Calculated properties

When ordered PbSn$_{0.5}$Si$_{0.5}$O$_3$ (R$\bar{3}$, no. 148) is calculated with MS2 (remark: doubtful: it includes the strain energy of another functional's geometry), the energy of mixing from PbSnO3 and PbSiO3 in the R3c structure is -20.06 meV/atom.